First-principles data

Calculations on HgI (P63mc) (at 0.5 GPa) with HSE06+D3(BJ) (remark: doubtful: it includes the strain energy of another functional's geometry) yield an enthalpy relative to the I4/mmm phase of 373.7 meV/atom.

Calculations on cubic krypton difluoride (Fm-3m) (under an applied pressure of 4 GPa) with HSEsol+SOC (remark: doubtful: it includes the strain energy of another functional's geometry) yield an enthalpy relative to the I4/mmm phase of 1171 meV/atom.

Calculations on BaPd2As2 (P4/mmm) (at 3 GPa) with HSE06 (remark: doubtful: it includes the strain energy of another functional's geometry) yield an enthalpy relative to the I4/mmm phase of -35.55 meV/atom.